## Hf₄PtGe [#124]
r2SCAN results
field gradient Vzz (Hf): 10.0 ×10²¹ V/m²
field gradient's asymmetry (Hf): 0.11
quadrupole coupling size (Hf): 817 MHz
highest NQR line (Hf): 175 MHz
field gradient Vzz (Pt): -12.3 ×10²¹ V/m²
field gradient's asymmetry (Pt): 0.00

## P-4m2 AlInP2(112) [zincblende (110)] on F-43m SiGe(110), fit 2
r2SCAN+rVV10 with HSE06 band edges results
remark: not checked against measurements
conduction offset (film less substrate): 0.23 eV

## EuAg [#62]
r2SCAN+U results
mean spins with what they induce (Eu): 7.38 μB

## Na2Li3IrO6 [C2/m]
r2SCAN results
field gradient Vzz (Ir): 9.29 ×10²¹ V/m²
field gradient's asymmetry (Ir): 0.05

## AgIn3P2Te2 [P-4m2]
r2SCAN+rVV10 and r2SCAN results
hole polaron mass: 0.46 m_e

## GaAl₄Sb₅ [#44], hole carriers
HSE06 + spin-orbit coupling results
highest power factor over relaxation time (with a coefficient of at least 100 microvolt per K, 900 K): 32 ×10¹⁰ W/(m K² s)

## chromium metaphosphate [#14], for T = 600 K
r2SCAN+U results
lattice thermal conductivity (a): 1.5 W/(m K)
lattice thermal conductivity (b): 1.6 W/(m K)
lattice thermal conductivity (c): 2.0 W/(m K)

## vertical GaS/PbBi₂Te₄ heterostructure of monolayers
r2SCAN+rVV10 with HSE06 band edges results
electron barrier from the lower sheet into the upper: 1.543 eV